Simulation summary

Calculations on Si on Zr's site in monoclinic ZrO2 (P21/c) (charge -1, spin 1/2, about C1 symmetry, nucleus: O with 1 Si at 1.66 Å and 2 Zr at 2.13 to 2.22 Å, 1.66 Å from the atom with the most spin) with r2SCAN on HSE06 geometries yield a ¹⁷O nuclear quadrupole coupling e²Qq/h of -3.13 MHz and a net unpaired spin inside the atomic Voronoi polyhedron of 0.051 electrons. Calculations on Na on Hf's site in monoclinic HfO2 (P21/c) (charge -2, spin 1/2, about C1 symmetry, nucleus: O with 1 O at 2.15 Å and 4 Hf at 2.19 to 2.31 Å, 2.15 Å from the atom with the most spin) with r2SCAN on HSE06 geometries (remark: this charge is never the stable one) yield a ¹⁷O nuclear quadrupole coupling e²Qq/h of -4.26 MHz and a net unpaired spin inside the atomic Voronoi polyhedron of 0.279 electrons. Calculations on a vacancy of Al next to a vacancy of O in theta-Al2O3 (C2/m) (charge +2, spin 3/2, on the Al site with 4 O at a mean 1.77 Å and the O site with 3 Al at a mean 1.83 Å, about Cs symmetry, nucleus: O with 2 Al at 1.90 to 1.91 Å, with the most spin) with r2SCAN on HSE06 geometries (remark: the ground state is unsure) yield a ¹⁷O nuclear quadrupole coupling e²Qq/h of -15.0 MHz and a net unpaired spin inside the atomic Voronoi polyhedron of 0.891 electrons. With r2SCAN on HSE06 geometries, we obtain for a complex of a zinc vacancy and aluminum on the zinc site (V$_{\mathrm{Zn}}$–Al$_{\mathrm{Zn}}$) in wurtzite zinc oxide (charge +1, spin 1, about Cs symmetry, nucleus: O with 3 Zn at 1.89 to 1.91 Å, 3.47 Å from the atom with the most spin) a ¹⁷O nuclear quadrupole coupling e²Qq/h of 1.33 MHz and a net unpaired spin inside the atomic Voronoi polyhedron of 0.137 electrons. Calculations on a complex of an interstitial hydrogen atom and an oxygen vacancy (H$_{\mathrm{i}}$–V$_{\mathrm{O}}$) in hexagonal lanthana (P$\bar{3}$m1) (charge -2, spin 3/2, on the O site with 4 La at a mean 2.39 Å, about C3v symmetry, nucleus: O with 4 La at 2.34 to 2.44 Å, 4.62 Å from the atom with the most spin, mean of 3 alike) with r2SCAN on HSE06 geometries (remark: the ground state is unsure) yield a ¹⁷O nuclear quadrupole coupling e²Qq/h of -0.59 MHz and a net unpaired spin inside the atomic Voronoi polyhedron of 0.029 electrons. Calculations on a complex of oxygen on the carbon site and oxygen on the carbon site (O$_{\mathrm{C}}$–O$_{\mathrm{C}}$) in 4H-silicon carbide (P6$_{3}$mc) (4H polytype, charge +1, spin 1/2, on the hexagonal site of C and the hexagonal site of C, about C1 symmetry, nucleus: O with 2 Si at 1.68 to 1.71 Å, part of the defect, 2.32 Å from the atom with the most spin) with PBEsol on HSE06 geometries (remark: this charge is never the stable one; the sign means little, as η is near 1) yield a ¹⁷O nuclear quadrupole coupling e²Qq/h of 4.53 MHz. Calculations on a complex of phosphorus on the silicon site and gallium on the silicon site (P$_{\mathrm{Si}}$–Ga$_{\mathrm{Si}}$) in α-quartz silica (charge -1, spin 1/2, about C1 symmetry, nucleus: O with 1 P at 1.54 Å and 1 Ga at 1.83 Å, 1.54 Å from the atom with the most spin) with r2SCAN on HSE06 geometries (remark: this charge is never the stable one) yield a ¹⁷O nuclear quadrupole coupling e²Qq/h of -6.99 MHz and a net unpaired spin inside the atomic Voronoi polyhedron of 0.034 electrons. With r2SCAN on HSE06 geometries, we obtain for a silicon-on-hafnium antisite defect (Si$_{\mathrm{Hf}}$) in zircon-type hafnium silicate (charge +1, spin 1/2, about C1 symmetry, nucleus: O with 1 Si at 1.67 Å and 1 Hf at 2.15 Å, with the most spin) (remark: a lower, rearranged state exists) a ¹⁷O nuclear quadrupole coupling e²Qq/h of -9.98 MHz and a net unpaired spin inside the atomic Voronoi polyhedron of 0.616 electrons. Calculations on a magnesium vacancy (V$_{\mathrm{Mg}}$) in magnesium oxide (Fm$\bar{3}$m) (charge +1, spin 3/2, about C2v symmetry, nucleus: O with 5 Mg at 2.01 to 2.05 Å, 3.07 Å from the atom with the most spin) with HSE (remark: HSE06, which gave the structure, may spread the hole too far; the sign means little, as η is near 1) yield a ¹⁷O nuclear quadrupole coupling e²Qq/h of -0.91 MHz and an EFG asymmetry (V$_{xx}$ − V$_{yy}$)/V$_{zz}$ of 0.99. With HSE, we obtain for nitrogen on the oxygen site (N$_{\mathrm{O}}$) in zircon-type ZrSiO$_{4}$ (charge 0, spin 1/2, about Cs symmetry, nucleus: O with 1 Si at 1.62 Å and 2 Zr at 2.13 to 2.27 Å, 2.81 Å from the atom with the most spin, mean of 2 alike) (remark: the sign means little, as η is near 1) a ¹⁷O nuclear quadrupole coupling e²Qq/h of -2.65 MHz and an EFG asymmetry (V$_{xx}$ − V$_{yy}$)/V$_{zz}$ of 0.95. With r2SCAN on HSE06 geometries, we obtain for an oxygen vacancy (V$_{\mathrm{O}}$) in beta-gallium(III) oxide (charge +1, spin 1/2, on the O site with 3 Ga at a mean 1.91 Å, about Cs symmetry, nucleus: O with 3 Ga at 1.83 to 1.96 Å, 3.23 Å from the atom with the most spin, mean of 2 alike) (remark: this charge is never the stable one) a ¹⁷O nuclear quadrupole coupling e²Qq/h of 4.65 MHz and a net unpaired spin inside the atomic Voronoi polyhedron of 0.022 electrons. Calculations on a complex of an interstitial hydrogen atom and fluorine on the oxygen site (H$_{\mathrm{i}}$–F$_{\mathrm{O}}$) in HZO (Pc) (polar orthorhombic phase, Hf and Zr in alternate (001) planes, charge -1, spin 1/2, on the O site with 1 Hf and 2 Zr at a mean 2.11 Å, about C1 symmetry, nucleus: O with 2 Zr at 2.06 to 2.17 Å and 1 Hf at 2.11 Å, 3.71 Å from the atom with the most spin) with r2SCAN on HSE06 geometries (remark: this charge is never the stable one) yield a ¹⁷O nuclear quadrupole coupling e²Qq/h of 1.39 MHz and a net unpaired spin inside the atomic Voronoi polyhedron of 0.039 electrons. With r2SCAN on HSE06 geometries, we obtain for aluminum on the titanium site (Al$_{\mathrm{Ti}}$) in rutile titanium dioxide (P4$_{2}$/mnm) (charge +1, spin 1, about Cs symmetry, nucleus: O with 2 Ti at 1.90 to 2.01 Å and 1 Al at 1.91 Å, 2.68 Å from the atom with the most spin) (remark: the sign means little, as η is near 1) a ¹⁷O nuclear quadrupole coupling e²Qq/h of -1.64 MHz. Calculations on a complex of an indium vacancy and gallium on the indium site (V$_{\mathrm{In}}$–Ga$_{\mathrm{In}}$) in c-indium(III) oxide (charge 0, spin 1/2, on the In site with 6 O at a mean 2.19 Å and the In site with 6 O at a mean 2.19 Å, about C1 symmetry, nucleus: O with 1 O at 1.31 Å and 2 In at 2.44 to 2.47 Å, 1.31 Å from the atom with the most spin) with HSE (remark: the sign means little, as η is near 1) yield a ¹⁷O nuclear quadrupole coupling e²Qq/h of -14.0 MHz and an EFG asymmetry (V$_{xx}$ − V$_{yy}$)/V$_{zz}$ of 0.91. With r2SCAN on HSE06 geometries, we obtain for Cu on Si's site in Si2N2O (Cmc21) (charge +1, spin 2, about C1 symmetry, nucleus: O with 1 Si at 1.61 Å and 1 Cu at 1.78 Å, 1.78 Å from the atom with the most spin) (remark: the sign means little, as η is near 1) a ¹⁷O nuclear quadrupole coupling e²Qq/h of -3.00 MHz. Calculations on iron on the tin site (Fe$_{\mathrm{Sn}}$) in rutile tin dioxide (P4$_{2}$/mnm) (charge -1, spin 5/2, about D2h symmetry, nucleus: O with 3 Sn at 2.05 to 2.07 Å, 4.67 Å from the atom with the most spin, mean of 2 alike) with r2SCAN on HSE06 geometries yield a ¹⁷O nuclear quadrupole coupling e²Qq/h of 6.23 MHz and a net unpaired spin inside the atomic Voronoi polyhedron of 0.007 electrons.